{"formula": "hexagonal Ni3 P2 Pd1(11-22) surface", "sg": "P-62m", "case": "spin-unpolarized", "xc": "r²SCAN", "surface energy γ [J m-2]": 1.0}
{"formula": "BeCN2", "sg": "Cc", "case": "(110) surface", "xc": "r²SCAN", "remark": "may be polar", "surface energy γ [J m-2]": 1.3}